- Si: silicon with 1 C and 1 P added, and 3 Si removed, in charge state +1, structure 37b754: r²SCAN energy from the start -0.79 eV